First-principles data

1. NaCl-type PaP: r²SCAN reflectance (450 nm) 32 %, reflectance (550 nm) 24 %, reflectance (633 nm) 29 %, reflectance (650 nm) 32 %
2. MnCo<sub>5</sub>Ga<sub>4</sub> (P4/mmm, No. 123): r²SCAN reflectance (450 nm) 44 %, reflectance (550 nm) 46 %, reflectance (633 nm) 47 %, reflectance (650 nm) 48 %